Calculated properties

Formula & Space group & System & Method & Heat-carrier mean free path (median) [nm] & Median group velocity v$_g$ of the heat carriers [km s⁻¹] & Median heat-carrier lifetime [ps] \\
\hline
Ba$_5$Au$_2$O$_8$ & I4/mmm & at 600 K & r²SCAN & 2.9 & 2.0 & 1.7 \\